formula & symmetry & case & functional & remark & result \\
\hline
Al3 Hf2 Nb2 & #191 & - & LDA & - & mean density of states in a window of roughly ±0.2 eV centred on E$_{F}$ 0.855 states/eV per atom \\
Nb2FeMn & Fm-3m & - & WC & - & mean density of states in a window of roughly ±0.2 eV centred on E$_{F}$ 0.834 states/eV per atom; Fermi velocity averaged over the Fermi surface 3.043 10⁵ m/s; electron spin polarization in an energy window around E$_{F}$ 53.15 %; largest single-site spin moment (m$_{max}$) 1.131 μ_B \\
Al1 Ca1 Ga2 Mg1 & #119 & - & r2SCAN+D3(BJ) & - & mean density of states in a window of roughly ±0.2 eV centred on E$_{F}$ 0.217 states/eV per atom \\
Ge1 V1 Zr1 & #139 & - & GGA-PBEsol & - & mean density of states in a window of roughly ±0.2 eV centred on E$_{F}$ 0.581 states/eV per atom \\
VNbWC3 & I4mm & +0.5% uniaxial strain along [100] & r²SCAN & - & mean density of states in a window of roughly ±0.2 eV centred on E$_{F}$ 0.459 states/eV per atom; strain-induced change in total energy 0.380 meV atom⁻¹; tension-positive uniaxial stress 2.362 GPa \\
Pt1 Rh1 Sc1 Sn1 & #119 & - & HSE & - & mean density of states in a window of roughly ±0.2 eV centred on E$_{F}$ 0.182 states/eV per atom; Fermi velocity averaged over the Fermi surface 4.818 10⁵ m/s \\
Hf1 P2 Sc1 & #141 & - & LDA & - & mean density of states in a window of roughly ±0.2 eV centred on E$_{F}$ 0.344 states/eV per atom \\
Ge2 Mo3 V3 & #155 & - & LDA & - & mean density of states in a window of roughly ±0.2 eV centred on E$_{F}$ 0.409 states/eV per atom \\
TiAl3-type Pd$_{3}$In & - & - & SCAN & - & mean density of states in a window of roughly ±0.2 eV centred on E$_{F}$ 0.386 states/eV per atom; Fermi velocity averaged over the Fermi surface 6.815 10⁵ m/s \\
Cd1 Cu1 O1 S1 & #129 & - & r²SCAN & - & mean density of states in a window of roughly ±0.2 eV centred on E$_{F}$ 0.243 states/eV per atom; G$_{VRH}$ 22.89 GPa; Young's modulus E in the Hill approximation 61.35 GPa; elastic stiffness constant C$_{11}$ 216.3 GPa; elastic stiffness constant C$_{12}$ 99.80 GPa; elastic stiffness constant C$_{13}$ 22.40 GPa \\
B2 ruthenium aluminide & - & - & r2SCAN-L & - & mean density of states in a window of roughly ±0.2 eV centred on E$_{F}$ 0.801 states/eV per atom; Fermi velocity averaged over the Fermi surface 5.483 10⁵ m/s; ħω_p (directional average) 7.716 eV; product of resistivity and electron mean free path, averaged over directions 5.610 10⁻¹⁶ Ω m² \\
Ir1 Mo2 Rh1 & #123 & - & BEEF-vdW & - & mean density of states in a window of roughly ±0.2 eV centred on E$_{F}$ 0.569 states/eV per atom; Fermi velocity averaged over the Fermi surface 6.493 10⁵ m/s \\
AlB3As4 & R3m & - & LDA & - & mean density of states in a window of roughly ±0.2 eV centred on E$_{F}$ 0.063 states/eV per atom \\
As2 C2 Ti3 V1 & #156 & lattice parameters set to Ti$_{3}$VC$_{2}$Sb$_{2}$ values & HSE12 & - & mean density of states in a window of roughly ±0.2 eV centred on E$_{F}$ 0.346 states/eV per atom \\
LaTiBN & P4/nmm & on the lattice of LaRuBN & optPBE-vdW & - & mean density of states in a window of roughly ±0.2 eV centred on E$_{F}$ 0.984 states/eV per atom \\
Hf1 Ti2 Zn1 & #123 & - & GGA-PBEsol & - & mean density of states in a window of roughly ±0.2 eV centred on E$_{F}$ 1.139 states/eV per atom; Fermi velocity averaged over the Fermi surface 2.477 10⁵ m/s; G$_{VRH}$ 48.61 GPa; Young's modulus E in the Hill approximation 127.8 GPa; ħω_p (directional average) 4.087 eV; in-plane Drude plasma frequency 4.510 eV \\
Au1 Te2 Ti6 & #189 & - & SCAN & doubtful: the average over energy may be far from the value at the Fermi level itself, and can even change the other way & mean density of states in a window of roughly ±0.2 eV centred on E$_{F}$ 0.596 states/eV per atom \\
Mo3 Ni1 Ta2 & #166 & lattice parameters set to Ta$_{2}$V$_{3}$Ni values & HSE03+SOC & - & mean density of states in a window of roughly ±0.2 eV centred on E$_{F}$ 0.887 states/eV per atom \\
Al2 Li1 Rh1 & #225 & - & HISS & - & mean density of states in a window of roughly ±0.2 eV centred on E$_{F}$ 0.288 states/eV per atom; Fermi velocity averaged over the Fermi surface 10.52 10⁵ m/s \\
Ag1 Cu1 Ni1 Ta1 & #119 & lattice parameters set to TaRhNiCu values & GGA-PBEsol & - & mean density of states in a window of roughly ±0.2 eV centred on E$_{F}$ 1.014 states/eV per atom; Fermi velocity averaged over the Fermi surface 1.856 10⁵ m/s; largest single-site spin moment (m$_{max}$) 0.000 μ_B; ħω_p (directional average) 3.129 eV; in-plane Drude plasma frequency 3.245 eV; c-axis Drude plasma frequency 2.883 eV \\
Cr1 N1 Ta1 & #129 & lattice parameters set to ZrCrN values & SCAN & - & mean density of states in a window of roughly ±0.2 eV centred on E$_{F}$ 0.404 states/eV per atom \\
Mo1 Ta5 & #123 & - & GGA-PBEsol & - & mean density of states in a window of roughly ±0.2 eV centred on E$_{F}$ 1.118 states/eV per atom; G$_{VRH}$ 61.90 GPa; Young's modulus E in the Hill approximation 169.6 GPa; elastic stiffness constant C$_{11}$ 329.4 GPa; elastic stiffness constant C$_{12}$ 159.4 GPa; elastic stiffness constant C$_{13}$ 166.9 GPa \\
CaYC4 & Cmmm & - & r²SCAN & - & mean density of states in a window of roughly ±0.2 eV centred on E$_{F}$ 0.147 states/eV per atom; G$_{VRH}$ 40.88 GPa; Young's modulus E in the Hill approximation 106.7 GPa; ν$_{VRH}$ 0.305; polycrystalline longitudinal elastic wave velocity v$_{l}$ 6.588 km s⁻¹; transverse elastic wave velocity in the polycrystal 3.489 km s⁻¹ \\
Al1 Cu1 Ni1 & #74 & - & optB86b-vdW & - & mean density of states in a window of roughly ±0.2 eV centred on E$_{F}$ 0.483 states/eV per atom \\
Au1 Pt1 & #51 & - & GGA-PBEsol & - & mean density of states in a window of roughly ±0.2 eV centred on E$_{F}$ 0.827 states/eV per atom; Fermi velocity averaged over the Fermi surface 4.293 10⁵ m/s; G$_{VRH}$ 43.38 GPa; Young's modulus E in the Hill approximation 122.1 GPa; ν$_{VRH}$ 0.408; polycrystalline longitudinal elastic wave velocity v$_{l}$ 3.702 km s⁻¹ \\
RuB2 & Pmmn & -0.5% biaxial strain in the (010) plane & MGGAC & - & mean density of states in a window of roughly ±0.2 eV centred on E$_{F}$ 0.171 states/eV per atom \\
TiPt3In2 & P4/mmm & on the lattice of TiRh3In2 & GGA-PBEsol & - & mean density of states in a window of roughly ±0.2 eV centred on E$_{F}$ 0.581 states/eV per atom; ħω_p (directional average) 5.108 eV; in-plane Drude plasma frequency 5.597 eV; c-axis Drude plasma frequency 3.953 eV; product of resistivity and electron mean free path, averaged over directions 10.82 10⁻¹⁶ Ω m²; ρλ perpendicular to the c-axis 8.999 10⁻¹⁶ Ω m² \\
Co1 Nb2 Ni3 & #166 & - & HSE & - & mean density of states in a window of roughly ±0.2 eV centred on E$_{F}$ 1.029 states/eV per atom; G$_{VRH}$ 82.73 GPa; Young's modulus E in the Hill approximation 222.1 GPa; elastic stiffness constant C$_{11}$ 344.5 GPa; elastic stiffness constant C$_{12}$ 208.1 GPa; elastic stiffness constant C$_{13}$ 156.6 GPa \\
infinite-layer SrCuO$_{2}$ & - & +3.6% [110] uniaxial strain, lateral dimensions fixed & LAK & - & mean density of states in a window of roughly ±0.2 eV centred on E$_{F}$ 0.192 states/eV per atom; Fermi velocity averaged over the Fermi surface 6.452 10⁵ m/s; strain-induced change in total energy 14.38 meV atom⁻¹; tension-positive uniaxial stress 9.845 GPa \\
Ni1 P1 Pd1 & #189 & lattice parameters set to PdNiAs values & r²SCAN & - & mean density of states in a window of roughly ±0.2 eV centred on E$_{F}$ 0.654 states/eV per atom \\
YPdZn & Cmcm & - & HSE & - & mean density of states in a window of roughly ±0.2 eV centred on E$_{F}$ 0.445 states/eV per atom \\
La1 Se1 Te1 Y1 & #160 & - & LDA & - & mean density of states in a window of roughly ±0.2 eV centred on E$_{F}$ 0.467 states/eV per atom; Fermi velocity averaged over the Fermi surface 4.668 10⁵ m/s \\